{"formula": "RbYAl8", "sg": "C2/m, no. 12", "xc": "LDA", "⟨d⟩ from the Rb site to its 22 NNs [Å]": 3.679}